| compound | system | functional | remark | result |
|---|---|---|---|---|
| the aqueous cleavage of the Si-O bond of Si(OSiH3)2(CH3)-OSiH3 (a cluster model of a low-k organosilicate) by HCl | 3 further explicit waters, etchant at 1 mol/L, its parts already together, direct path with no adduct | ωB97M-V/C-PCM//B3LYP-D4 | this method missed its lab check | ΔG‡(25 °C, largest rise from reactants or any earlier minimum) 89.0 kJ/mol; log₁₀(k<sub>TST</sub>/s⁻¹) per bond (25 °C, [preassociated etchant] = 1 M) -2.8 |
| reaction Ti(cyclo[CCHCHCHCH])(CH3)2(Cp)* → Ti(CH3)2(Cp)* + cyclo[CCHCHCHCH]* on Al-terminated Al3Ti(110) | - | rev-vdW-DF2 | the barrier may be too low, as DFT didn't follow the whole path | d(Ti–C) at the transition state for the bond being cleaved 3.21 Å; magnitude of the imaginary frequency at the transition state in the rigid-slab approximation 44 cm^-1; net atomic Bader charges summed over the adsorbate in the transition state -1.19 e; zero-point vibrational energy correction to the forward reaction barrier -0.10 eV |